First-principles data

| Formula | Case | Method | Remark | Result |
|---|---|---|---|---|
| a-InGaZnO$_{4}$ at a low density of 4.75 g/cm³ | O atom (bonded to 2 In, 1 Ga and 1 Zn; 3.48 Å from the defect) at an O vacancy (charge 0; the missing O was bonded to 3 In; nearest metals In at 1.9 Å, In at 2.0 Å, In at 3.0 Å, Zn at 3.3 Å and In at 3.6 Å) | LAK on r²SCAN geometries | such values missed their lab check; a learned potential made the glass | ¹⁷O quadrupole coupling C_Q (eQV_zz/h) -3.40 MHz |
| amorphous In-Ga-Zn oxide (In:Ga:Zn = 1:3:6) | O atom (bonded to 1 Ga and 2 Zn; 3.81 Å from the defect) at an O vacancy holding one H (charge +1; as H on metal; the missing O was bonded to 1 In, 1 Ga and 2 Zn; nearest metals Ga at 1.9 Å, Zn at 2.0 Å, Zn at 2.4 Å, In at 2.8 Å and Zn at 3.6 Å) | LAK on r²SCAN geometries | such values missed their lab check; a learned potential made the glass | ¹⁷O quadrupole coupling C_Q (eQV_zz/h) 5.12 MHz |
| amorphous In-Ga-Zn oxide (In:Ga:Zn = 3:2:1) | O atom (bonded to 3 In; 1.58 Å from the defect) at interstitial H (charge +1; as a hydroxyl; nearest metals Ga at 2.4 Å, In at 2.6 Å, In at 2.9 Å, In at 2.9 Å and In at 3.1 Å) | HSE06 on r²SCAN geometries | such values missed their lab check; a learned potential made the glass; includes a lasting rearrangement of the glass | ¹⁷O quadrupole coupling C_Q (eQV_zz/h) 2.98 MHz |
| non-crystalline In–Ga–Zn oxide with [In]:[Ga]:[Zn] = 5:1:6 | O atom (bonded to 1 In and 2 Zn; 3.95 Å from the defect) at interstitial H (charge +1; as a hydroxyl; nearest metals Zn at 2.6 Å, In at 2.7 Å, In at 2.7 Å, In at 2.9 Å and Zn at 2.9 Å) | HSE06 on r²SCAN geometries | such values missed their lab check; a learned potential made the glass | ¹⁷O quadrupole coupling C_Q (eQV_zz/h) -2.64 MHz |
| amorphous InZnO_x (In/Zn = 1/1) | O atom (bonded to 1 In and 3 Zn; 3.02 Å from the defect) at interstitial H (charge -1; as a hydroxyl; nearest metals Zn at 2.5 Å, In at 2.6 Å, In at 2.7 Å, Zn at 2.8 Å and In at 2.8 Å) | r²SCAN | such values missed their lab check; a learned potential made the glass; it may ionize in a larger cell; metals trap two of the electrons, and in HSE06 such forms are almost never as stable as charge +1; includes a lasting rearrangement of the glass; the sign means little, as η is near 1 | ¹⁷O quadrupole coupling C_Q (eQV_zz/h) 1.85 MHz; asymmetry η$_{Q}$ of the quadrupole coupling tensor 0.92 |
| amorphous In-Ga-Zn oxide (In:Ga:Zn = 1:1:4) | O atom (bonded to 1 In and 3 Zn; 3.61 Å from the defect) at interstitial H (charge +1; as a hydroxyl; nearest metals Zn at 2.3 Å, Zn at 2.4 Å, Zn at 2.5 Å, Zn at 2.6 Å and In at 2.7 Å) | r²SCAN | such values missed their lab check; a learned potential made the glass | ¹⁷O quadrupole coupling C_Q (eQV_zz/h) -1.93 MHz; asymmetry η$_{Q}$ of the quadrupole coupling tensor 0.66 |
| amorphous InZnO_x (In/Zn = 1/3) | O atom (bonded to 1 In and 3 Zn; 3.51 Å from the defect) at interstitial H (charge -1; as H on metal; nearest metals Zn at 1.7 Å, Zn at 1.7 Å, Zn at 2.9 Å, In at 2.9 Å and Zn at 3.1 Å) | HSE06 on r²SCAN geometries | such values missed their lab check; a learned potential made the glass; usually not the lowest form at this charge | ¹⁷O quadrupole coupling C_Q (eQV_zz/h) 3.58 MHz |
| non-crystalline In–Ga–Zn oxide with [In]:[Ga]:[Zn] = 4:2:3 | O atom (bonded to 2 In and 1 Zn; 2.51 Å from the defect) at an O vacancy (charge +2; the missing O was bonded to 2 In and 2 Ga; nearest metals Ga at 2.3 Å, In at 2.3 Å, Ga at 2.6 Å, In at 2.6 Å and In at 3.4 Å) | LAK on r²SCAN geometries | such values missed their lab check; a learned potential made the glass | ¹⁷O quadrupole coupling C_Q (eQV_zz/h) 6.22 MHz |